Computed values

PBEsol run on MoMnC (space group #43) finished: maximum local magnetic moment = 1.60 μ_B, volume magnetization μ0M = 0.00 T, magnitude of the spin polarisation P at the Fermi energy = 0.00 %, min(E_non-FM) − EFM = -20 meV per magnetic atom
r²SCAN+U run on MnNbO3 (space group #2) finished: maximum local magnetic moment = 4.13 μ_B, volume magnetization μ0M = 0.00 T, min(E_non-FM) − EFM = -25 meV per magnetic atom